Relaxed structures from a DFT study of a free-standing (110) film of 6 cation layers cut from tetragonal (P42/nmc) ZrO2; indexed on a 3.6 × 3.6 × 5.2 Å cell, with 2 × (O added as a peroxide) on each face per 26 Å² cell

They can include metastable forms, forms that only their symmetry keeps from distorting, and reference structures, such as a clean host or a free molecule. Many lattices were held, and may come from another functional. Learned potentials proposed many of the starting structures, and made any amorphous part.

A film (28 O and 12 Zr atoms), relaxed in r2SCAN+rVV10:
40
Lattice="5.0837 0 0 0 5.2038 0 0 0 31" pbc="T T F"
O 4.333 3.011 7.014
O 1.993 4.57 7.731
O 0.934 0.418 7.78
O 3.956 2.133 8.118
Zr 0.196 3.765 8.632
Zr 2.587 0.91 9.081
O 1.401 2.499 9.591
O 3.862 4.571 9.943
O 1.313 4.981 10.421
O 3.566 1.795 10.796
Zr 2.346 3.396 11.33
Zr 4.878 0.522 11.687
O 1.044 2.104 12.201
O 3.812 4.148 12.658
O 1.283 4.531 13.02
O 4.033 1.377 13.478
Zr 0.205 2.969 13.976
Zr 2.745 0.077 14.364
O 1.496 1.667 14.851
O 3.819 3.708 15.33
O 1.261 4.101 15.67
O 3.584 0.937 16.149
Zr 2.335 2.528 16.636
Zr 4.876 4.839 17.024
O 1.047 1.227 17.522
O 3.797 3.277 17.98
O 1.268 3.66 18.342
O 4.036 0.5 18.8
Zr 0.202 2.082 19.313
Zr 2.735 4.412 19.67
O 1.514 0.81 20.204
O 3.768 2.827 20.579
O 1.219 3.237 21.057
O 3.68 0.105 21.409
Zr 2.494 1.694 21.919
Zr 4.884 4.043 22.368
O 1.124 0.471 22.881
O 4.147 2.185 23.219
O 3.088 3.238 23.269
O 0.748 4.796 23.986
